Simulation summary

diamond NV⁻ colour centre with strain components of (+1.5, +1.5, 0)% at a ¹³C concentration of 2.4% by r2SCAN with broken-symmetry determinants => triplet-to-singlet excitation energy 0.28 eV
ClV (q = +1) with a side-site Sn and a back-site Sn in zinc-blende SiC under applied strain components of 0%, +2% and −2% by r2SCAN energies of spin-polarised determinants => triplet-to-singlet excitation energy 0.087 eV